DFT results

Crystal; Symmetry; Case; Theory; Remark; Result
ordered Zn0.4Cd0.6Se0.1S0.1Te0.8; P1; biaxially strained by +1% in the (001) plane, cell otherwise fixed; MACE-MPA-0 (machine-learned potential); -; "strain energy per atom 1.782 meV/atom; ⟨σ∥⟩ (tension positive) 0.872 GPa"
diarsenic triselenide; C2/m; -2% uniaxial strain parallel to [010]; PET-OMAD-S+D3(BJ) (machine-learned potential); -; "strain energy per atom 1.565 meV/atom; uniaxial stress σ (positive in tension) -1.148 GPa"
CoCa8; Fm-3m; -1.5% uniaxial strain parallel to [110]; PBEsol; -; "strain energy per atom 0.837 meV/atom; uniaxial stress σ (positive in tension) -0.506 GPa"
Nb2RuCo3; R-3m; +1.5% biaxial strain in the (0001) plane; MACE-MPA-0 (machine-learned potential); -; "strain energy per atom 6.154 meV/atom; ⟨σ∥⟩ (tension positive) 4.807 GPa"
ordered Cd0.2Hg0.2Zn0.6Se; Imm2; (001) in-plane biaxial strain of +1%; Stillinger-Weber (force field); -; "strain energy per atom 1.505 meV/atom; ⟨σ∥⟩ (tension positive) 0.964 GPa"
ordered GeS1.5Te0.5; -; freestanding sheet, +0.8% in-plane biaxial strain; PBEsol; doubtful; strain energy per atom 1.186 meV/atom
NiCoP; P4/nmm; (100) in-plane biaxial strain of -3%; OFR2; -; "strain energy per atom 25.30 meV/atom; ⟨σ∥⟩ (tension positive) -13.23 GPa"
ordered Ge0.5Si0.5O2; I41md; (001) in-plane biaxial strain of +3%; PBEsol+D3(BJ); -; "strain energy per atom 19.14 meV/atom; ⟨σ∥⟩ (tension positive) 11.38 GPa"
MoNbAs4; P2/m; under +1.5% shear between [010] and [001]; PET-OMat-S (machine-learned potential); -; "strain energy per atom 1.375 meV/atom; shear stress 1.645 GPa"
ordered Zn0.5Hg0.5S0.25Se0.75; P3m1; biaxially strained by +2.4% in the (0001) plane, cell otherwise fixed; LDA; -; "strain energy per atom 12.81 meV/atom; ⟨σ∥⟩ (tension positive) 3.456 GPa"
Al3Ni3Ru2Si2; Amm2; biaxially strained by +3% in the (001) plane, cell otherwise fixed; PET-MAD-S 1.6 (machine-learned potential); -; "strain energy per atom 26.82 meV/atom; ⟨σ∥⟩ (tension positive) 11.07 GPa"
Hf6NiGa2; P-62m; -0.5% uniaxial strain along [0001]; SOGGA; doubtful; strain energy per atom 0.264 meV/atom
Zn2SnCdTe4; I-4; (001) in-plane biaxial strain of +1.5%; PET-MAD-S 1.6 (machine-learned potential); -; "strain energy per atom 1.435 meV/atom; ⟨σ∥⟩ (tension positive) 0.459 GPa"
Al12Ru3Fe; Amm2; (001) in-plane biaxial strain of -0.75%; r²SCAN; -; "strain energy per atom 1.499 meV/atom; ⟨σ∥⟩ (tension positive) -1.872 GPa"
Ti2ZrBa3O9; Amm2; biaxially strained by +1% in the (001) plane, cell otherwise fixed; PBEsol; -; "strain energy per atom 2.853 meV/atom; ⟨σ∥⟩ (tension positive) 3.760 GPa"
aluminium nitride; F-43m; under +1.5% shear between [110] and [001]; r2SCAN+D3(BJ); -; "strain energy per atom 1.370 meV/atom; shear stress 2.961 GPa"